{"formula": "Si2CGe", "sg": "Pmn21", "case": "(100) surface, 8.1 Å film", "xc": "SevenNet-0 (machine-learned potential)", "surface energy γ [J m-2]": 0.72}
{"formula": "monoclinic ThSe3", "sg": "No. 11", "xc": "rVV10", "remark": "doubtful", "hole effective mass (harmonic mean over directions) [m_0]": 2.079}
{"formula": "monoclinic Na3BiO4", "sg": "No. 13", "case": "Hg replacing Na (site 3 of 3), site fraction 1/12", "xc": "PBEsol", "energy of substitution [eV]": 2.60}
{"formula": "tetragonal LaB5C", "sg": "No. 99", "case": "Si replacing C, site fraction 1/4", "xc": "PBE", "DOS within ~0.4 eV of E_F [states/eV per atom]": 0.244}
{"formula": "TaW3Se8", "sg": "Pmm2", "case": "Bi substituting for Se (site 2 of 4), 6.25% Bi", "xc": "rev-vdW-DF2", "DOS within ~0.4 eV of E_F [states/eV per atom]": 0.246}
{"formula": "4H-SnS2", "sg": "P63mc", "case": "sheet, 3 layers", "lab value": "SnS2 (P-3m1): ionisation energy 6.44 eV (single crystal, 300 K, slight surface contamination, possible band bending, XPS)", "xc": "PBE+D3(BJ)", "ionization energy [eV]": 6.67}
{"formula": "rhombohedral Sn2GeSi", "sg": "No. 160", "case": "(11-20)-oriented surface, H-capped slab of thickness 8.4 Å", "xc": "PBE+D3(BJ)", "electron affinity χ [eV]": 3.68}
{"formula": "monoclinic GeSiO4", "sg": "No. 12", "xc": "PBEsol", "volume per atom [A^3/atom]": 9.6}
{"formula": "cubic NaLi3H4", "sg": "No. 221", "xc": "r2SCAN+D4", "modulus of rigidity (Hill average) [GPa]": 34.49, "modulus of elasticity (Hill average) [GPa]": 76.10, "LiH–NaH mixing energy (Fm-3m endmembers as reference) [meV/atom]": 56.24}
{"formula": "trigonal In2Ga2SSe3", "sg": "No. 156", "case": "As replacing Se (site 3 of 3), x_As = 8.33%", "xc": "LDA", "remark": "doubtful", "net μ_spin per cell [Bohr magnetons]": 0.000, "maximum site-projected spin moment [Bohr magnetons]": 0.000}
{"formula": "orthorhombic Ga5As2Sb3", "sg": "No. 44", "case": "(100)-oriented surface, slab thickness = 8.4 Å", "xc": "r2SCAN", "average nearest-neighbor distance ⟨d_NN⟩ [angstrom]": 2.519, "vertical distance between the film's topmost and bottommost nuclei [angstrom]": 7.104, "closest atom–atom distance [angstrom]": 2.429}
{"formula": "trigonal W2S3Se", "sg": "No. 164", "case": "Nb replacing W (next to 3 S and 3 Se), x_Nb = 8.33%", "xc": "LDA", "remark": "doubtful", "net μ_spin per cell [Bohr magnetons]": 0.238, "maximum site-projected spin moment [Bohr magnetons]": 0.046}